With LDA, we obtain for AuSn$_2$ [R$\bar{3}$m] an electronic density of states near the Fermi level (within about 0.2 eV) of 0.496 states/eV per atom and a mean Fermi velocity ⟨v$_F$⟩ of 9.553 10⁵ m/s.

With HSE06, we obtain for CaZn3O4 [R-3m] a calculated band gap of 3.30 eV.

With PBEsol, we obtain for CaPb$_2$SnTe$_4$ [P4/mmm] (+1.2% biaxial strain parallel to (001)) (remark: doubtful) a mean high-frequency relative permittivity of 24.25 and a static refractive index n(0) averaged over directions of 4.925.

Calculations on NbNi [P4/mmm] with TPSS yield an electronic density of states near the Fermi level (within about 0.2 eV) of 0.942 states/eV per atom and a mean Fermi velocity ⟨v$_F$⟩ of 4.449 10⁵ m/s.